Simulation summary

Q: What does LAK on r2SCAN geometries give for a Ga atom (bonded to 4 O at 1.80 to 1.93 Å) (the higher in coupling of 2 such) in amorphous Ga-Zn-O with Ga:Zn = 2:1 (defect-free, quenched sample 5) (remark: such values missed their lab check; a learned potential made the glass)?
A: The C_Q(⁷¹Ga) is -12.2 MHz.